Simulation summary

HSE06 (relaxed in HSE06) gives H interstitial in an amorphous Sn-Zn mixed oxide (Sn:Zn = 1:2 by moles of metal) (remark: a learned potential made the glass; not checked against measurements; the RPA puts such levels lower in energy; some of its traps are shallow in r2SCAN, and may ionise in a larger cell) a standard deviation over samples of the transition level (+1/-1, between each charge's most stable site) of 0.20 eV.